Computed values

Task: estimate the HSE06 result for silver vanadium oxide (Ag4V2O7) (R-3).
Answer: computed band gap 3.19 eV

Task: estimate the DD-r2SCANH with spin-orbit coupling result for TlPF6 (R-3m).
Answer: computed band gap 9.41 eV

Q: What does DD-r2SCANH with spin-orbit coupling give for ScCsSiO4 (F-43m)?
A: The computed band gap is 8.03 eV.

Q: What does DD-r2SCANH with spin-orbit coupling give for GaSeBr (P21/c)?
A: The computed band gap is 4.16 eV.

Task: estimate the GGA-PBEsol result for NaY2CuGe2 (Pmc21).
Answer: computed band gap 0.00 eV

Q: What does HSE06 give for titanium iridium phosphide (TiIrP) (P63mc)?
A: The computed band gap is 0.00 eV.

Q: What does HSE06 give for changchengite (IrBiS)?
A: The computed band gap is 1.32 eV.

Task: estimate the r²SCAN result for ThGeO4 (I41/a).
Answer: computed band gap 4.81 eV

Task: estimate the HSE06 result for ZnSrPF (P4/nmm).
Answer: computed band gap 1.71 eV

Q: What does HSE06 give for ThLaPN4 (P21/m)?
A: The computed band gap is 3.26 eV.

Q: What does HSE06 give for palladium platinum bromide (PdPtBr4) (P-1)?
A: The computed band gap is 1.94 eV.

Q: What does HSE06 give for cesium bismuth chloride (Cs3BiCl6) (R-3c)?
A: The computed band gap is 5.12 eV.

Task: estimate the HSE06 result for rubidium aluminum fluoride (RbAlF4) (Pmmn).
Answer: computed band gap 9.58 eV

Q: What does r2SCAN+rVV10 give for MgHgI2 (P-3m1)?
A: The computed band gap is 2.88 eV.

Q: What does r2SCAN+rVV10 give for Ra2AuBi intermetallic (Fm-3m)?
A: The computed band gap is 0.84 eV.

Task: estimate the r²SCAN result for TbNiAl2 (Cmcm) (remark: 4f levels left out).
Answer: computed band gap 0.00 eV

Q: What does r²SCAN give for HfCo6 intermetallic (P-6m2)?
A: The computed band gap is 0.00 eV.

Task: estimate the HSE06 result for IrTeI (F-43m).
Answer: computed band gap 1.71 eV

Task: estimate the r2SCAN+rVV10 result for RbLiY2S4 (R-3m).
Answer: computed band gap 2.56 eV

Task: estimate the HSEsol result for lanthanum actinium copper telluride (LaAcCu2Te4) (C2/m).
Answer: computed band gap 0.52 eV

Q: What does evGW0 give for RbGeH3 (Pnma)?
A: The computed band gap is 4.88 eV.

Task: estimate the HSE06 result for lithium magnesium indium phosphide (LiMgIn2P3) (I-4m2).
Answer: computed band gap 1.68 eV

Q: What does GW (G0W0@HSE06) give for PbCs2Cl2F4 (I4/mmm)?
A: The computed band gap is 5.86 eV.

Q: What does HSE06 give for indium aluminum chloride (InAlCl4) (Pnma)?
A: The computed band gap is 4.84 eV.